Calculated properties

According to r²SCAN, SrCu2(TeO3)2Cl2 (P21) has a rms displacement along one axis at 0 K (Sr) of 0.044 Å, a rms displacement along one axis at 0 K (Cu) of 0.045 Å, a rms displacement along one axis at 0 K (Te) of 0.035 Å, a rms displacement along one axis at 0 K (Cl) of 0.062 Å and a rms displacement along one axis at 0 K (O) of 0.061 Å. According to r²SCAN, Bi4O7 (P-1) has a rms displacement along one axis at 0 K (Bi) of 0.032 Å and a rms displacement along one axis at 0 K (O) of 0.064 Å. At the r²SCAN+rVV10 level, Ni2PtS6 (C2/m) shows a rms displacement along one axis at 0 K (Ni) of 0.039 Å, a rms displacement along one axis at 0 K (Pt) of 0.029 Å and a rms displacement along one axis at 0 K (S) of 0.048 Å. According to r²SCAN, Rb2MgFeH6 (P-3m1) has a rms displacement along one axis at 0 K (Rb) of 0.055 Å, a rms displacement along one axis at 0 K (Mg) of 0.059 Å, a rms displacement along one axis at 0 K (Fe) of 0.047 Å and a rms displacement along one axis at 0 K (H) of 0.142 Å. At the r²SCAN+U level, ZnNi4O5 (Immm) shows a rms displacement along one axis at 0 K (Zn) of 0.040 Å, a rms displacement along one axis at 0 K (Ni) of 0.037 Å and a rms displacement along one axis at 0 K (O) of 0.053 Å. According to r²SCAN+U+rVV10, Cs3W2Cl9 (P63/mmc) has a rms displacement along one axis at 0 K (Cs) of 0.050 Å, a rms displacement along one axis at 0 K (W) of 0.037 Å and a rms displacement along one axis at 0 K (Cl) of 0.061 Å. At the r²SCAN+rVV10 level, chalcopyrite CdSiSb2 shows a rms displacement along one axis at 0 K (Cd) of 0.047 Å, a rms displacement along one axis at 0 K (Si) of 0.052 Å and a rms displacement along one axis at 0 K (Sb) of 0.041 Å. According to r²SCAN+rVV10, Rb2Hg2PdCl8 (C2/m) has a rms displacement along one axis at 0 K (Rb) of 0.056 Å, a rms displacement along one axis at 0 K (Hg) of 0.047 Å, a rms displacement along one axis at 0 K (Pd) of 0.043 Å and a rms displacement along one axis at 0 K (Cl) of 0.065 Å. According to r²SCAN, Ba2ZnRhO6 (Fm-3m) has a rms displacement along one axis at 0 K (Ba) of 0.035 Å, a rms displacement along one axis at 0 K (Zn) of 0.042 Å, a rms displacement along one axis at 0 K (Rh) of 0.030 Å and a rms displacement along one axis at 0 K (O) of 0.060 Å. At the r²SCAN+U level, KCaUCl6 (P-31c) shows a rms displacement along one axis at 0 K (K) of 0.071 Å, a rms displacement along one axis at 0 K (Ca) of 0.060 Å, a rms displacement along one axis at 0 K (U) of 0.042 Å and a rms displacement along one axis at 0 K (Cl) of 0.073 Å. According to r²SCAN, orthorhombic perovskite ZnGeO3 has a rms displacement along one axis at 0 K (Zn) of 0.042 Å, a rms displacement along one axis at 0 K (Ge) of 0.032 Å and a rms displacement along one axis at 0 K (O) of 0.053 Å. At the r²SCAN level, CoNi7 (Fm-3m) shows a rms displacement along one axis at 0 K (Co) of 0.038 Å and a rms displacement along one axis at 0 K (Ni) of 0.038 Å. According to r²SCAN, Na3LiZnTeO6 (C2) has a rms displacement along one axis at 0 K (Na) of 0.061 Å, a rms displacement along one axis at 0 K (Li) of 0.089 Å, a rms displacement along one axis at 0 K (Zn) of 0.042 Å, a rms displacement along one axis at 0 K (Te) of 0.029 Å and a rms displacement along one axis at 0 K (O) of 0.055 Å. According to r²SCAN+rVV10, ZrGeSe3S (Cmc21) has a rms displacement along one axis at 0 K (Zr) of 0.037 Å, a rms displacement along one axis at 0 K (Ge) of 0.042 Å, a rms displacement along one axis at 0 K (Se) of 0.043 Å and a rms displacement along one axis at 0 K (S) of 0.054 Å. At the r²SCAN level, Ba4Cu3ScO9 (Pm-3n) shows a rms displacement along one axis at 0 K (Ba) of 0.034 Å, a rms displacement along one axis at 0 K (Cu) of 0.038 Å, a rms displacement along one axis at 0 K (Sc) of 0.040 Å and a rms displacement along one axis at 0 K (O) of 0.060 Å. At the r²SCAN+U level, GaMoO4 (I41md) shows a rms displacement along one axis at 0 K (Ga) of 0.036 Å, a rms displacement along one axis at 0 K (Mo) of 0.031 Å and a rms displacement along one axis at 0 K (O) of 0.053 Å. According to r²SCAN+rVV10, Cs2ZrSe3 (Cmcm) has a rms displacement along one axis at 0 K (Cs) of 0.053 Å, a rms displacement along one axis at 0 K (Zr) of 0.040 Å and a rms displacement along one axis at 0 K (Se) of 0.053 Å. According to r²SCAN, NiP (Pbca) has a rms displacement along one axis at 0 K (Ni) of 0.040 Å and a rms displacement along one axis at 0 K (P) of 0.046 Å. At the r²SCAN level, apatite-type NaSr3Gd(PO4)3F shows a rms displacement along one axis at 0 K (Na) of 0.069 Å, a rms displacement along one axis at 0 K (Sr) of 0.041 Å, a rms displacement along one axis at 0 K (Gd) of 0.031 Å, a rms displacement along one axis at 0 K (P) of 0.040 Å, a rms displacement along one axis at 0 K (O) of 0.060 Å and a rms displacement along one axis at 0 K (F) of 0.071 Å. At the r²SCAN level, YCo2Si2 (I4/mmm) shows a rms displacement along one axis at 0 K (Y) of 0.036 Å, a rms displacement along one axis at 0 K (Co) of 0.037 Å and a rms displacement along one axis at 0 K (Si) of 0.044 Å. At the r²SCAN+rVV10 level, InTe (R3m) shows a rms displacement along one axis at 0 K (In) of 0.045 Å and a rms displacement along one axis at 0 K (Te) of 0.043 Å. According to r²SCAN, KPrF4 (Pnma) has a rms displacement along one axis at 0 K (K) of 0.058 Å, a rms displacement along one axis at 0 K (Pr) of 0.032 Å and a rms displacement along one axis at 0 K (F) of 0.062 Å. According to r²SCAN, Mn4RhS8 (C2/m) has a rms displacement along one axis at 0 K (Mn) of 0.044 Å, a rms displacement along one axis at 0 K (Rh) of 0.036 Å and a rms displacement along one axis at 0 K (S) of 0.050 Å. According to r²SCAN+U, Y2W2O7 (C2/m) has a rms displacement along one axis at 0 K (Y) of 0.037 Å, a rms displacement along one axis at 0 K (W) of 0.026 Å and a rms displacement along one axis at 0 K (O) of 0.054 Å.